| Crystal | Symmetry | System | Theory | Result |
|---|---|---|---|---|
| baddeleyite-type HfO₂ | - | - | GGA-PBEsol | total energy relative to the CaF₂-type structure -73.40 meV atom⁻¹ |
| orthorhombic ordered Hf₀.₅Ti₀.₅GeO₄ | Pmm2 | +1% strain applied along the [010] axis | optB88-vdW | calculated smallest valence-to-conduction band gap at the same k-point 2.015 eV |